Calculated properties

[r2SCAN] GaAuZn2Se4 (I-42m, no. 121): net moment = 0.00 μB per atom
[r²SCAN+rVV10] LiBeP (P63mc), temperature: 300, grain: 20: lattice thermal conductivity in its best direction at 300 K by the Boltzmann equation in r2SCAN = 12.41 W/(m K), mean lattice thermal conductivity with one isotope of each element at 300 K by the Boltzmann equation in r2SCAN = 12.46 W/(m K), share of the heat-carrying phonons' scattering that is by four-phonon collisions at 300 K by the Boltzmann equation in r2SCAN = 7.4 %, free path beyond which half of the heat is carried at 300 K by the Boltzmann equation in r2SCAN = 20.7 nm, lattice thermal conductivity along a at 300 K by the Boltzmann equation in r2SCAN = 12.41 W/(m K), lattice thermal conductivity along b at 300 K by the Boltzmann equation in r2SCAN = 12.41 W/(m K)
[r²SCAN with the gap of HSE06, with independent particles] Al2BiLaS6 (Pmn2_1, no. 31): film's extinction coefficient k at 248 nm = 1.81, film's refractive index n at 248 nm = 2.97
[optB86b-vdW, at 0 K, by one route] SnIn2Cu2S5 (P1, no. 1): spontaneous polarisation = 34.3 μC/cm²
[Boltzmann equation in PET-OMat, on a structure that the potential relaxed and DFT didn't] Fe4CoCdO8 (F-43m, no. 216), temperature: 300, grain: 50: mean lattice thermal conductivity at 300 K by the Boltzmann equation in a learned potential = 8.71 W/(m K), lattice thermal conductivity in its best direction at 300 K by the Boltzmann equation in a learned potential = 8.71 W/(m K), lattice thermal conductivity in its worst direction at 300 K by the Boltzmann equation in a learned potential = 8.71 W/(m K), ratio of the best direction's lattice thermal conductivity to the worst's at 300 K by the Boltzmann equation in a learned potential = 1.00, mean lattice thermal conductivity with one isotope of each element at 300 K by the Boltzmann equation in a learned potential = 8.77 W/(m K), mean width of the phonons, as a share of their frequency, at 300 K by the Boltzmann equation in a learned potential = 1.97 %
[r2SCAN] BaRbSb (Pnma, no. 62): lattice thermal conductivity in its best direction at 300 K by the Boltzmann equation in r2SCAN = 0.59 W/(m K)
[r2SCAN] Hf3TiN4 (R-3m), (01-18) surface: surface energy = 1.59 J/m²
[r2SCAN] SmS2 (C2/m): shear modulus = 29 GPa, Young's modulus = 77 GPa
[r2SCAN] OsSi2 (P4/mmm, no. 123): net moment = 0.00 μB per atom
[r²SCAN+rVV10] K5OCl (C2/c, no. 15): shear modulus = 6 GPa, Young's modulus = 16 GPa
[HSE06+D3] Sr2BaH6 (P-3m1, no. 164): calculated band gap = 1.78 eV
[r²SCAN+U] AuFe4Cu3O8 (R-3m, no. 166), temperature: 300, grain: 50: share of the heat-carrying phonons' scattering that is by four-phonon collisions at 300 K by the Boltzmann equation in r2SCAN+U = 18.5 %, free path beyond which half of the heat is carried at 300 K by the Boltzmann equation in r2SCAN+U = 73.9 nm, share of the lattice thermal conductivity in r2SCAN+U at 300 K that is left in grains of 50 nm = 50 %
[r2SCAN] Zn2CsGeP3 (Ama2, no. 40): volume = 22.5 Å³ per atom
[r2SCAN] GaAg2BTe4(1 0 2) slab (I-4, no. 82): surface energy = 0.29 J/m²
[r2SCAN] HgTe3 (C2, no. 5): volume = 34.2 Å³ per atom
[G₀W₀@PBEsol] Ba2BiCdO6 (I4/m), start: PBEsol: quasiparticle weight Z at the Fermi level by G0W0 from PBEsol = 0.52, narrowing of the bands at the Fermi level by G0W0 from PBEsol = 0.00 %, occupied bandwidth by G0W0 from PBEsol = 7.07 eV
[r2SCAN] BeZnS2 (Pmc2_1, no. 26): calculated least direct gap = 3.88 eV
[r²SCAN+U] AlCrO2(OH)2 (Pm): bulk modulus = 181 GPa
[perturbation theory (r²SCAN)] AlHg2AgTe4 (I-4, no. 82), temperature: 300, bands: hse06, carriers: electrons, doping: 19: electronic permittivity, as AMSET was given it = 10.8
[r²SCAN+rVV10] In4Cu2Se7 (C2, no. 5): volume = 25.9 Å³ per atom
[r²SCAN+rVV10] Ti2Zr2LaBa3N8 (P4mm, no. 99): energy of formation = -1.59 eV per atom
[r2SCAN] Ti2NiZn3O9(11-21) slab (P3c1, no. 158), no spin (remark: may be polar): surface energy = 1.39 J/m²
[r²SCAN, with independent particles] Al4PtCo3 (P4/mmm, no. 123): film's extinction coefficient k at 193 nm = 2.01, film's refractive index n at 193 nm = 2.35, thickness for an optical density of 3 at 193 nm = 52 nm
[HSE06] Ca4O2F6 (C2/m, no. 12): calculated least direct gap = 6.30 eV